Calculated properties

amorphous SiO2 with a surface F coverage of 4.1 nm⁻², etch step (*O)SiF3 + HF(g) + HF(g) → *OH + HF(g) + SiF4(g) (HF breaking the last Si-O back bond, with a second HF as the proton's relay; once the site has reacted with 1 HF), Si center with bond distances of 1.56, 1.57 and 1.57 Å to F and 1.61 Å to O before reaction, 1.61 Å bond cleaved, 1.45 nm² simulation cell; r2SCAN+rVV10 (remark: one patch of a glass that a learned potential made; one site of one small amorphous model; the surface is metastable, as it has a lower form); Si-F distance at the transition state (a bond that the reaction forms) 1.84 Å; F-H distance at the transition state (a bond that the reaction forms) 1.13 Å; O-H distance at the transition state (a bond that the reaction forms) 1.21 Å; F-H distance at the transition state (a bond that the reaction breaks, shorter of two) 1.14 Å; F-H distance at the transition state (a bond that the reaction breaks, longer of two) 1.16 Å; silicon–oxygen separation in the transition state for the bond that breaks 1.74 angstrom
(2×1) Si(100) with F on every dimer atom, one each, etch step (*Ge)(*Si)(*SiF)SiF + HF(g) → (*Ge)(*Si)SiF2 + *SiHF (HF breaking the Si-Si dimer bond; Ge in place of one of the site's Si neighbours), 1.18 nm² surface cell; r2SCAN+rVV10; r(Si-F) at the TS, bond formed 1.95 angstrom; r(Si-H) at the TS, bond formed 2.10 angstrom; fluorine-hydrogen distance in the transition-state geometry, for the bond that breaks 1.01 angstrom; Si-Si distance at the transition state, a bond that the reaction breaks 2.96 angstrom; lower bound on the magnitude of the transition-state imaginary frequency 394 cm^-1
a-Si2N2O with coverages of 1.7 nm⁻² for NH2, 3.4 nm⁻² for OH and 3.4 nm⁻² for NH, etch step (*NH)(*O)SiF2 + HF(g) + HF(g) → (*O)SiF3···*NH2 + HF(g) (HF adding across the Si-N back bond, with a second HF as the proton's relay; once the site has reacted with 1 HF), initial-state bond distances at the Si site: 1.58 and 1.60 Å to F, 1.62 Å to O, 1.68 Å to N, surface cell of 1.18 nm²; r2SCAN+rVV10 (remark: one patch of a glass that a learned potential made; one site of one small amorphous model; the surface is metastable, as it has a lower form); Si-F distance at the transition state (a bond that the reaction forms) 2.64 Å; F-H distance at the transition state (a bond that the reaction forms) 1.36 Å; N-H distance at the transition state (a bond that the reaction forms) 1.05 Å; F-H distance at the transition state (a bond that the reaction breaks, shorter of two) 1.00 Å; F-H distance at the transition state (a bond that the reaction breaks, longer of two) 1.80 Å
(0001) surface of β-Si3N4 terminated by NH2 (6.0 nm⁻²) and NH (6.0 nm⁻²), etch step (*N)2(*NH)Si(OCH3) + HF(g) → (*N)2SiF(OCH3)···*NH2 (HF adding across the Si-N back bond (to *NH)), 1.50 nm² surface cell; r2SCAN+rVV10; Si-F distance at the transition state (a bond that the reaction forms) 2.24 Å; N-H distance at the transition state (a bond that the reaction forms) 1.03 Å; fluorine–hydrogen separation in the transition state for the bond that breaks 1.69 angstrom; TS imaginary frequency (lower bound) 236 cm^-1